Computed values

Formula & Symmetry & expt. & Method & Remark & Bulk/shear modulus ratio & Longitudinal sound velocity [km/s] & Transverse speed of sound [km/s] & Average speed of sound [km/s] & Debye temperature [K] & κ_ph,min [W/m·K] \\
\hline
Ca2Ni6As5 & I4/mmm, No. 139 & - & r²SCAN & metallic, and in good metals electrons carry most of the heat & 2.33 & 4.99 & 2.61 & 2.91 & 348 & 0.91 \\
Ba2FeIrO6 & P-3m1, No. 164 & - & r²SCAN+U & metallic, and in good metals electrons carry most of the heat & 2.03 & 5.57 & 3.04 & 3.39 & 424 & 1.1 \\
Ca3YSb2 & Immm & - & r²SCAN+rVV10 & metallic, and in good metals electrons carry most of the heat & 1.43 & 4.53 & 2.73 & 3.02 & 287 & 0.57 \\
Nb4CuP & P4/mcc, No. 124 & - & r²SCAN & metallic, and in good metals electrons carry most of the heat & 2.16 & 6.27 & 3.35 & 3.75 & 444 & 1.1 \\
Y3Ru4Ge13 & Pm-3n, No. 223 & Debye temperature 223 K (cubic Pm3n, single crystal, calorimetric) & r²SCAN & metallic, and in good metals electrons carry most of the heat & 1.92 & 5.25 & 2.91 & 3.24 & 367 & 0.89 \\
LiCl·H2O & Cmcm, No. 63 & - & r²SCAN & - & 1.80 & 5.36 & 3.03 & 3.37 & 450 & 1.3 \\
B2 AuCd & Pm-3m & - & r²SCAN & metallic, and in good metals electrons carry most of the heat & 7.24 & 3.04 & 1.04 & 1.18 & 132 & 0.40 \\
Sr3TiIrO7 & I4mm, No. 107 & - & r²SCAN & metallic, and in good metals electrons carry most of the heat & 1.94 & 6.39 & 3.53 & 3.94 & 497 & 1.3 \\